DFT (LDA) gives ordered In4Se2.75S0.25 (Pm, #6) a mixing energy relative to In4Se3 and In4S3 in the Pnnm structure of 1.785 meV/atom.

DFT-HSE06 predicts that ordered Na0.5Li0.5Cl(110) (P4/mmm, #123) (slab thickness = 13.4 Å) has a calculated band gap E_g of 6.58 eV.

DFT-PBEsol gives Cd_Ga (site 4 of 4) in a sheet of ordered GaSe0.75S0.25 (substitution level 1/16) a substitution energy of 1.34 eV.

PBE+D3(BJ) gives a 2D sheet of BiSbSeTe2 (R3m, #160) (3-layer-thick film) (remark: doubtful) an EA of 4.21 eV.

DFT-PBEsol predicts that the (100) surface of CuSe2 (Pnnm) (7.5 Å film) has a workfunction of 5.00 eV.

DFT-PBE gives schiavinatoite (BNbO4) a ΔE_f of -2.61 eV atom⁻¹.

DFT-PBE predicts that Y2ScNbO7 (Cm) has an a-axis lattice constant of 6.827 angstrom, a unit-cell parameter b of 9.580 angstrom, a c-axis lattice parameter of 5.496 angstrom, a mass per unit volume of 4.020 g cm⁻³, a mean nearest-neighbor separation of 1.978 angstrom and a β (conventional cell) of 100.6 degrees.

SevenNet-l3i5 (machine-learned potential) predicts that ordered KMg0.5Zn0.5F3 (Fm-3m, #225) has a θ_D^el of 457.7 K.